Computed values

formula  case  functional  remark  result
bond scission HCOOH(a) → CHOH(a) + O(a) on Mo(110) with an ethylbenzene adlayer of 1.7 molecules/nm²  1.75 nm² cell, PhEt: ethylbenzene  harmonic transition-state theory on RPBE//rev-vdW-DF2  the search may have missed a lower arrangement of the layer  log10 of the forward rate constant in s⁻¹ (200 °C) 8.7; log10 of the forward rate constant in s⁻¹ (300 °C) 9.5; log10 of the forward rate constant in s⁻¹ (400 °C) 10.1; log10 of the backward rate constant in s⁻¹ (300 °C, per site at unit coverages) -2.1
the reaction CHCHCCHCHC* → CCHCHCCHC* + H* on Ru(10-11)  -  harmonic transition-state theory on r2SCAN+rVV10//rev-vdW-DF2  the same calculation in rev-vdW-DF2 missed its lab check on barriers  log10 of the forward rate constant in s⁻¹ (200 °C) 9.7; log10 of the forward rate constant in s⁻¹ (300 °C) 10.3; log10 of the forward rate constant in s⁻¹ (400 °C) 10.8; log10 of the backward rate constant in s⁻¹ (300 °C, per site at unit coverages) 4.2
scission of surface-bound Ti(NH3)I3 into surface-bound TiI3 and NH3 on the N/Ti termination of TiN(100)  -  harmonic transition-state theory on RPBE//rev-vdW-DF2  the saddle has no imaginary mode on a rigid slab  log10 of the forward rate constant in s⁻¹ (200 °C) 8.5; log10 of the forward rate constant in s⁻¹ (300 °C) 9.2; log10 of the forward rate constant in s⁻¹ (400 °C) 9.7
the reaction SiHOC(CF3)(CHC(CF3)(O))* → SiOC(CF3)(CHC(CF3)(O))* + H* on Ir(111)  -  harmonic transition-state theory on optB88-vdW//rev-vdW-DF2  the same calculation in rev-vdW-DF2 missed its lab check on barriers  log10 of the forward rate constant in s⁻¹ (200 °C) 9.3; log10 of the forward rate constant in s⁻¹ (300 °C) 10.0; log10 of the forward rate constant in s⁻¹ (400 °C) 10.5; log10 of the backward rate constant in s⁻¹ (300 °C, per site at unit coverages) 9.5
reaction Sc(C2H5)Cp2* + H* → ScCp2* + C2H6* on Al/Sc-terminated Al3Sc(111)  -  harmonic transition-state theory on optB88-vdW//rev-vdW-DF2  the same calculation in rev-vdW-DF2 missed its lab check on barriers  log10 of the forward rate constant in s⁻¹ (200 °C, per site at unit coverages) 3.2; log10 of the forward rate constant in s⁻¹ (300 °C, per site at unit coverages) 5.0; log10 of the forward rate constant in s⁻¹ (400 °C, per site at unit coverages) 6.3; log10 of the backward rate constant in s⁻¹ (300 °C, per site at unit coverages) -0.6
reaction CpH* → (Cp)* + H* on Si-terminated tetragonal MoSi2(112)  -  harmonic transition-state theory on optB88-vdW//rev-vdW-DF2  the same calculation in rev-vdW-DF2 missed its lab check on barriers  log10 of the forward rate constant in s⁻¹ (200 °C) 2.3; log10 of the forward rate constant in s⁻¹ (300 °C) 4.3; log10 of the forward rate constant in s⁻¹ (400 °C) 5.7; log10 of the reaction probability per collision from the gas (300 °C) 0.0
surface reaction CH2CC_ads → CHCC_ads + H_ads on single-crystal Cu(111)  -  harmonic transition-state theory on rev-vdW-DF2  this method missed its lab check on barriers  log10 of the forward rate constant in s⁻¹ (200 °C) -0.6; log10 of the forward rate constant in s⁻¹ (300 °C) 1.7; log10 of the forward rate constant in s⁻¹ (400 °C) 3.4; log10 of the backward rate constant in s⁻¹ (300 °C, per site at unit coverages) 7.4
surface reaction Si2H6* → SiH3SiH2* + H* on the Si-terminated IrSi(011) surface (axes b < a < c)  -  harmonic transition-state theory on r2SCAN+rVV10//rev-vdW-DF2  the same calculation in rev-vdW-DF2 missed its lab check on barriers; it probably has a faster way to split  log10 of the forward rate constant in s⁻¹ (200 °C) 10.2; log10 of the forward rate constant in s⁻¹ (300 °C) 10.5; log10 of the forward rate constant in s⁻¹ (400 °C) 10.7; log10 of the reaction probability per collision from the gas (300 °C) -0.7
surface reaction CH3CH2CH2_ads → CH3CHCH2_ads + H_ads on NiAl(110), Al/Ni termination  -  harmonic transition-state theory on r2SCAN+rVV10//rev-vdW-DF2  the same calculation in rev-vdW-DF2 missed its lab check on barriers  log10 of the forward rate constant in s⁻¹ (200 °C) 6.7; log10 of the forward rate constant in s⁻¹ (300 °C) 7.8; log10 of the forward rate constant in s⁻¹ (400 °C) 8.5; log10 of the backward rate constant in s⁻¹ (300 °C, per site at unit coverages) 6.7
the reaction Si2H6* + Cl* → SiH3SiH2* + HCl* on Co/Si-terminated CoSi(100)  -  harmonic transition-state theory on optB88-vdW//rev-vdW-DF2  the same calculation in rev-vdW-DF2 missed its lab check on barriers  log10 of the forward rate constant in s⁻¹ (200 °C, per site at unit coverages) 4.8; log10 of the forward rate constant in s⁻¹ (300 °C, per site at unit coverages) 6.2; log10 of the forward rate constant in s⁻¹ (400 °C, per site at unit coverages) 7.2; log10 of the backward rate constant in s⁻¹ (300 °C, per site at unit coverages) 10.6
reaction N2* → 2 N* on Si-terminated C54-TiSi2(111)  -  harmonic transition-state theory on optB88-vdW//rev-vdW-DF2  the same calculation in rev-vdW-DF2 missed its lab check on barriers  log10 of the forward rate constant in s⁻¹ (200 °C) 4.2; log10 of the forward rate constant in s⁻¹ (300 °C) 5.5; log10 of the forward rate constant in s⁻¹ (400 °C) 6.4; log10 of the backward rate constant in s⁻¹ (300 °C, per site at unit coverages) -12.5; log10 of the reaction probability per collision from the gas (300 °C) -7.2
reaction Rh(acac)(cod)* → Rh(cyclo[CCH2CH2CHCHCH2CH2CH])(acac)* + H* on Rh(211)  acac: acetylacetonate, cod: 1,5-cyclooctadiene  harmonic transition-state theory on optB88-vdW//rev-vdW-DF2  the same calculation in rev-vdW-DF2 missed its lab check on barriers  log10 of the forward rate constant in s⁻¹ (200 °C) 11.7; log10 of the forward rate constant in s⁻¹ (300 °C) 12.0; log10 of the forward rate constant in s⁻¹ (400 °C) 12.2; log10 of the backward rate constant in s⁻¹ (300 °C, per site at unit coverages) 2.7; log10 of the reaction probability per collision from the gas (300 °C) 0.0
the reaction SiCl2N(C(CH3)(NCH3))(CH3)* → Me-amd* + SiCl2* on Ni/Si-terminated NiSi(111)  Me-amd: N,N'-dimethylacetamidinate  harmonic transition-state theory on optB88-vdW//rev-vdW-DF2  the same calculation in rev-vdW-DF2 missed its lab check on barriers  log10 of the forward rate constant in s⁻¹ (200 °C) 7.6; log10 of the forward rate constant in s⁻¹ (300 °C) 8.7; log10 of the forward rate constant in s⁻¹ (400 °C) 9.4; log10 of the backward rate constant in s⁻¹ (300 °C, per site at unit coverages) 5.5